Simulation summary

With r²SCAN, we obtain for trigonal RbBaBeF5 in P3m1, trigonal an E_f of -3.62 eV/atom.